Calculated properties

r2SCAN meta-GGA run on low-density a-InGaZnO4 (ρ = 5.24 g/cm³), O atom (bonded to 1 In, 1 Ga and 1 Zn; 3.26 Å from the defect) at an O vacancy holding one H (charge +1; as H on metal; the missing O was bonded to 1 Ga and 2 Zn; nearest metals Ga at 1.9 Å, Zn at 2.1 Å, Zn at 2.2 Å, Zn at 3.0 Å and Ga at 3.0 Å) (remark: such values missed their lab check; a learned potential made the glass; includes a lasting rearrangement of the glass) finished: ¹⁷O quadrupole coupling constant (C_Q) = 4.18 MHz, quadrupolar asymmetry = 0.33